First-principles data

Compound; Symmetry; Case; Theory; Remark; WF [eV]; experiment
(100)-oriented Fe4Ni5 surface; #139; 11.3 Å film; PBEsol; -; 4.5; -
(001)-oriented S2Te2Y3 surface; #12; 7.2 Å film; r2SCAN; -; 4.1; -
IrIn3; Pnma; (100) surface, 7.5 Å film; HSEsol; -; 4.1; -
(100)-oriented AuNi2Zn surface; #59; 4.2 Å film; LDA; doubtful; 5.0; -
(11-20)-oriented AuBiMg2Pd4 surface; #166; 9.1 Å film; HSE06; -; 4.3; -
AlCl3; -; Zn on the Al site (Zn_Al) in a sheet, 1 in 8; mBEEF; -; 8.4; -
GaMgPd; -; thin film exposing the (10-10) face, about 8 Å thick (on the ordered crystal's own axes), with In for the outermost Ga; BLYP; -; 3.8; -
(11-20)-oriented S2SeY4 surface; #166; 3.8 Å film; r2SCAN; -; 2.9; -
(11-20)-oriented Ag4CuIn3 surface; #156; 7.7 Å film; HSE06; -; 4.1; -
(010)-oriented CoGa2 surface; #70; 4.3 Å film; AM05; -; 4.3; -
Mg4IrPtIn2; P-6m2; (11-20) surface, 11.5 Å film; LDA; -; 4.1; -
BiInSb2Te6; -; As on the Te site (As_Te) (next to 1 In and 2 Sb) in a sheet, 1 in 12; HSE12; doubtful; 5.4; -
(001)-oriented Ge2NbSc2Ti surface; #115; 7.3 Å film; r2SCAN+SOC; -; 2.7; -
(110)-oriented CdGeLi2 surface; #225; 6.7 Å film; r2SCAN+rVV10; doubtful; 4.0; -
InSnSb; P3m1; (11-20) surface, 10.7 Å film; HSE06; -; 4.1; -
P4Pd2Sr; -; thin film exposing the (100) face, about 10 Å thick (on the ordered crystal's own axes), with As for the outermost P; r2SCAN; doubtful; 4.3; -
GaYZr2; -; thin film exposing the (110) face, about 8 Å thick (on the ordered crystal's own axes), with Ti for the outermost Zr; HSE06; doubtful; 3.3; -
(0001)-oriented Cu3Ge surface; #194; 12.5 Å film; r2SCAN+rVV10; -; 4.8; Cu3Ge (ε1, orthorhombic, Pmmn): work function = 4.47 eV (film, epitaxial on c-plane sapphire, average, calibrated against HOPG, KPFM)
(001)-oriented ordered TiTa0.5Nb1.5 surface; #2; 13.8 Å film; r2SCAN+D3(BJ)-ATM; -; 4.7; -
(010)-oriented Mg2Rh3Si surface; #65; 12.7 Å film; r2SCAN+SOC; -; 4.4; -
(001)-oriented CuLaZr surface; #63; 9.9 Å film; PBEsol; -; 3.4; -
Sr4HgPb2; R-3m; (10-11) surface, 9.6 Å film; r2SCAN+rVV10; -; 3.0; -
Fe5Rh; -; thin film exposing the (100) face, about 13 Å thick, with Ni for the outermost Fe; HSE06; -; 4.1; -
(100)-oriented AgCa2Pd2 surface; #71; 4.5 Å film; r2SCAN; doubtful; 3.3; -